Calculated properties

HSE run on N on O's site with added F near the interface of amorphous SiO2 on amorphous InGaZnO4 (model 2), a-InGaZnO4 side of interface 1, d = 1.5 Å (remark: one site in one model; a metastable level; the glass itself may hold the carrier; includes a wider rearrangement of the stack; this method missed its lab check) finished: Fermi level above the amorphous InGaZnO4 VBM at which charge states +2 and +1 have equal formation energy = 1.76 eV
r²SCAN run on near-interface N_O plus F in an a-Al2O3/a-InGaZnO4 stack, a-InGaZnO4 side of interface 1, d = 0.2 Å (remark: one site in one model; a metastable level in HSE06; the glass itself may hold the carrier; includes a wider rearrangement of the stack; its depth differs with its charge; the same calculation in HSE06 missed its lab check) finished: Fermi level above the amorphous InGaZnO4 VBM at which charge states +3 and +2 have equal formation energy = 1.38 eV